Simulation summary

When BeAl₂Te₃Se in P1, No. 1 is calculated with DFT (r2SCAN), the density is 4.527 g/cm³, the mean distance to the nearest neighbour is 2.411 Å, the lattice constant a is 5.763 Å, the lattice constant b is 5.777 Å, the lattice constant c is 7.041 Å and the mean distance from Te to its 3 nearest neighbours is 2.580 Å.